Relaxed structures from a DFT study of ZnS (P63mc); wurtzite structure, in tension along [2-1-10]

They can include metastable forms, forms that only their symmetry keeps from distorting, and reference structures, such as a clean host or a free molecule. Many lattices were held, and may come from another functional.

The crystal (ZnS), relaxed in r2SCAN with its tensile strain held at 1% and its other strains free:
{"group": "Cmc2_1", "cell": {"a": 3.846, "b": 6.57, "c": 6.239}, "sites": [["S", "4a", 0, 0.1688, 0.624], ["Zn", "4a", 0, 0.1663, 0.999]]}

The crystal (ZnS), relaxed in r2SCAN with its tensile strain held at 2.5% and its other strains free:
{"group": "Cmc2_1", "cell": {"a": 3.903, "b": 6.53, "c": 6.221}, "sites": [["S", "4a", 0, 0.1717, 0.8766], ["Zn", "4a", 0, 0.1661, 0.5004]]}

The crystal (ZnS), relaxed in r2SCAN with its tensile strain held at 5% and its other strains free:
{"group": "Cmc2_1", "cell": {"a": 3.999, "b": 6.46, "c": 6.191}, "sites": [["S", "4a", 0, 0.1768, 0.6224], ["Zn", "4a", 0, 0.1654, 0.0006]]}

The crystal (ZnS), relaxed in r2SCAN with its tensile strain held at 7.5% and its other strains free:
{"group": "Cmc2_1", "cell": {"a": 4.094, "b": 6.392, "c": 6.159}, "sites": [["S", "4a", 0, 0.1827, 0.6216], ["Zn", "4a", 0, 0.1638, 0.0014]]}

The crystal (ZnS), relaxed in r2SCAN with its tensile strain held at 10% and its other strains free:
{"group": "Cmc2_1", "cell": {"a": 4.189, "b": 6.319, "c": 6.126}, "sites": [["S", "4a", 0, 0.189, 0.6211], ["Zn", "4a", 0, 0.1616, 0.0019]]}

The crystal (ZnS), relaxed in r2SCAN with its tensile strain held at 12.5% and its other strains free:
{"group": "Cmc2_1", "cell": {"a": 4.284, "b": 6.245, "c": 6.092}, "sites": [["S", "4a", 0, 0.1953, 0.8793], ["Zn", "4a", 0, 0.1595, 0.4977]]}

The crystal (ZnS), relaxed in r2SCAN with its tensile strain held at 15% and its other strains free:
{"group": "Cmc2_1", "cell": {"a": 4.379, "b": 6.169, "c": 6.054}, "sites": [["S", "4a", 0, 0.2024, 0.6205], ["Zn", "4a", 0, 0.1564, 0.0025]]}

The crystal (ZnS), relaxed in r2SCAN with its tensile strain held at 17.5% and its other strains free:
{"group": "Cmc2_1", "cell": {"a": 4.475, "b": 6.093, "c": 6.009}, "sites": [["S", "4a", 0, 0.2098, 0.6203], ["Zn", "4a", 0, 0.153, 0.0027]]}

The crystal (ZnS), relaxed in r2SCAN with its tensile strain held at 20% and its other strains free:
{"group": "Cmc2_1", "cell": {"a": 4.57, "b": 6.007, "c": 5.966}, "sites": [["S", "4a", 0, 0.2173, 0.6202], ["Zn", "4a", 0, 0.1501, 0.0028]]}

The crystal (ZnS), relaxed in r2SCAN with its tensile strain held at 22.5% and its other strains free:
{"group": "Cmc2_1", "cell": {"a": 4.665, "b": 5.921, "c": 5.921}, "sites": [["S", "4a", 0, 0.224, 0.8798], ["Zn", "4a", 0, 0.1483, 0.4972]]}

The crystal (ZnS), relaxed in r2SCAN with its tensile strain held at 27.5% and its other strains free:
{"group": "Cmc2_1", "cell": {"a": 4.856, "b": 5.742, "c": 5.836}, "sites": [["S", "4a", 0, 0.2375, 0.6204], ["Zn", "4a", 0, 0.145, 0.0026]]}

The crystal (ZnS), relaxed in r2SCAN with its tensile strain held at 30% and its other strains free:
{"group": "Cmc2_1", "cell": {"a": 4.951, "b": 5.643, "c": 5.803}, "sites": [["S", "4a", 0, 0.2451, 0.6208], ["Zn", "4a", 0, 0.1428, 0.0022]]}

The crystal (ZnS), relaxed in r2SCAN with its tensile strain held at 32.5% and its other strains free:
{"group": "Cmc2_1", "cell": {"a": 5.046, "b": 5.52, "c": 5.796}, "sites": [["S", "4a", 0, 0.2503, 0.8786], ["Zn", "4a", 0, 0.145, 0.4984]]}

The crystal (ZnS), relaxed in r2SCAN with its tensile strain held at 25% and its other strains free:
{"group": "Cmc2_1", "cell": {"a": 4.76, "b": 5.838, "c": 5.882}, "sites": [["S", "4a", 0, 0.2305, 0.6203], ["Zn", "4a", 0, 0.1463, 0.0027]]}

The crystal (ZnS), relaxed in PBEsol with its tensile strain held at 1% and its other strains free:
{"group": "Cmc2_1", "cell": {"a": 3.822, "b": 6.528, "c": 6.2}, "sites": [["S", "4a", 0, 0.3313, 0.124], ["Zn", "4a", 0, 0.3335, 0.499]]}

The crystal (ZnS), relaxed in PBEsol with its tensile strain held at 2.5% and its other strains free:
{"group": "Cmc2_1", "cell": {"a": 3.879, "b": 6.487, "c": 6.182}, "sites": [["S", "4a", 0, 0.3282, 0.1233], ["Zn", "4a", 0, 0.3338, 0.4997]]}

The crystal (ZnS), relaxed in PBEsol with its tensile strain held at 5% and its other strains free:
{"group": "Cmc2_1", "cell": {"a": 3.973, "b": 6.419, "c": 6.151}, "sites": [["S", "4a", 0, 0.3226, 0.1224], ["Zn", "4a", 0, 0.3349, 0.5006]]}

The crystal (ZnS), relaxed in PBEsol with its tensile strain held at 7.5% and its other strains free:
{"group": "Cmc2_1", "cell": {"a": 4.068, "b": 6.346, "c": 6.118}, "sites": [["S", "4a", 0, 0.3164, 0.1215], ["Zn", "4a", 0, 0.3368, 0.5015]]}

The crystal (ZnS), relaxed in PBEsol with its tensile strain held at 10% and its other strains free:
{"group": "Cmc2_1", "cell": {"a": 4.163, "b": 6.277, "c": 6.086}, "sites": [["S", "4a", 0, 0.19, 0.6209], ["Zn", "4a", 0, 0.161, 0.0021]]}

The crystal (ZnS), relaxed in PBEsol with its tensile strain held at 12.5% and its other strains free:
{"group": "Cmc2_1", "cell": {"a": 4.257, "b": 6.199, "c": 6.045}, "sites": [["S", "4a", 0, 0.1967, 0.6204], ["Zn", "4a", 0, 0.1587, 0.0026]]}

The crystal (ZnS), relaxed in PBEsol with its tensile strain held at 15% and its other strains free:
{"group": "Cmc2_1", "cell": {"a": 4.352, "b": 6.12, "c": 6.005}, "sites": [["S", "4a", 0, 0.2956, 0.3798], ["Zn", "4a", 0, 0.3445, 0.9972]]}

The crystal (ZnS), relaxed in PBEsol with its tensile strain held at 17.5% and its other strains free:
{"group": "Cmc2_1", "cell": {"a": 4.446, "b": 6.038, "c": 5.962}, "sites": [["S", "4a", 0, 0.2876, 0.12], ["Zn", "4a", 0, 0.3478, 0.503]]}

The crystal (ZnS), relaxed in PBEsol with its tensile strain held at 20% and its other strains free:
{"group": "Cmc2_1", "cell": {"a": 4.541, "b": 5.951, "c": 5.915}, "sites": [["S", "4a", 0, 0.2797, 0.1199], ["Zn", "4a", 0, 0.3508, 0.5031]]}

The crystal (ZnS), relaxed in PBEsol with its tensile strain held at 22.5% and its other strains free:
{"group": "Cmc2_1", "cell": {"a": 4.636, "b": 5.861, "c": 5.866}, "sites": [["S", "4a", 0, 0.2716, 0.1198], ["Zn", "4a", 0, 0.3536, 0.5032]]}

The crystal (ZnS), relaxed in PBEsol with its tensile strain held at 27.5% and its other strains free:
{"group": "Cmc2_1", "cell": {"a": 4.825, "b": 5.659, "c": 5.768}, "sites": [["S", "4a", 0, 0.2447, 0.62], ["Zn", "4a", 0, 0.1424, 0.003]]}

The crystal (ZnS), relaxed in PBEsol with its tensile strain held at 30% and its other strains free:
{"group": "Cmc2_1", "cell": {"a": 4.919, "b": 5.519, "c": 5.739}, "sites": [["S", "4a", 0, 0.2478, 0.3802], ["Zn", "4a", 0, 0.3555, 0.9968]]}

The crystal (ZnS), relaxed in PBEsol with its tensile strain held at 25% and its other strains free:
{"group": "Cmc2_1", "cell": {"a": 4.73, "b": 5.76, "c": 5.818}, "sites": [["S", "4a", 0, 0.2635, 0.1198], ["Zn", "4a", 0, 0.3555, 0.5032]]}

The crystal (ZnS), relaxed in RPBE with its tensile strain held at 1% and its other strains free:
{"group": "Cmc2_1", "cell": {"a": 3.935, "b": 6.724, "c": 6.37}, "sites": [["S", "4a", 0, 0.1686, 0.6237], ["Zn", "4a", 0, 0.1662, 0.9993]]}

The crystal (ZnS), relaxed in RPBE with its tensile strain held at 2.5% and its other strains free:
{"group": "Cmc2_1", "cell": {"a": 3.993, "b": 6.684, "c": 6.356}, "sites": [["S", "4a", 0, 0.1713, 0.8768], ["Zn", "4a", 0, 0.166, 0.5002]]}

The crystal (ZnS), relaxed in RPBE with its tensile strain held at 5% and its other strains free:
{"group": "Cmc2_1", "cell": {"a": 4.091, "b": 6.624, "c": 6.329}, "sites": [["S", "4a", 0, 0.1758, 0.8776], ["Zn", "4a", 0, 0.165, 0.4994]]}

The crystal (ZnS), relaxed in RPBE with its tensile strain held at 7.5% and its other strains free:
{"group": "Cmc2_1", "cell": {"a": 4.188, "b": 6.559, "c": 6.301}, "sites": [["S", "4a", 0, 0.1811, 0.622], ["Zn", "4a", 0, 0.1629, 0.001]]}

The crystal (ZnS), relaxed in RPBE with its tensile strain held at 10% and its other strains free:
{"group": "Cmc2_1", "cell": {"a": 4.285, "b": 6.496, "c": 6.267}, "sites": [["S", "4a", 0, 0.1867, 0.6217], ["Zn", "4a", 0, 0.1602, 0.0013]]}

The crystal (ZnS), relaxed in RPBE with its tensile strain held at 12.5% and its other strains free:
{"group": "Cmc2_1", "cell": {"a": 4.383, "b": 6.436, "c": 6.233}, "sites": [["S", "4a", 0, 0.192, 0.6215], ["Zn", "4a", 0, 0.1574, 0.0015]]}

The crystal (ZnS), relaxed in RPBE with its tensile strain held at 15% and its other strains free:
{"group": "Cmc2_1", "cell": {"a": 4.48, "b": 6.372, "c": 6.204}, "sites": [["S", "4a", 0, 0.1977, 0.6217], ["Zn", "4a", 0, 0.154, 0.0013]]}

The crystal (ZnS), relaxed in RPBE with its tensile strain held at 17.5% and its other strains free:
{"group": "Cmc2_1", "cell": {"a": 4.578, "b": 6.308, "c": 6.173}, "sites": [["S", "4a", 0, 0.2032, 0.8778], ["Zn", "4a", 0, 0.1507, 0.4992]]}

The crystal (ZnS), relaxed in RPBE with its tensile strain held at 20% and its other strains free:
{"group": "Cmc2_1", "cell": {"a": 4.675, "b": 6.247, "c": 6.145}, "sites": [["S", "4a", 0, 0.2094, 0.8772], ["Zn", "4a", 0, 0.1466, 0.4998]]}

The crystal (ZnS), relaxed in RPBE with its tensile strain held at 25% and its other strains free:
{"group": "Cmc2_1", "cell": {"a": 4.87, "b": 6.126, "c": 6.092}, "sites": [["S", "4a", 0, 0.2207, 0.6248], ["Zn", "4a", 0, 0.138, 0.9982]]}

The crystal (ZnS), relaxed in RPBE with its tensile strain held at 27.5% and its other strains free:
{"group": "Cmc2_1", "cell": {"a": 4.967, "b": 6.068, "c": 6.073}, "sites": [["S", "4a", 0, 0.2257, 0.6264], ["Zn", "4a", 0, 0.1336, 0.9966]]}

The crystal (ZnS), relaxed in RPBE with its tensile strain held at 22.5% and its other strains free:
{"group": "Cmc2_1", "cell": {"a": 4.772, "b": 6.189, "c": 6.121}, "sites": [["S", "4a", 0, 0.2143, 0.6238], ["Zn", "4a", 0, 0.1428, 0.9992]]}
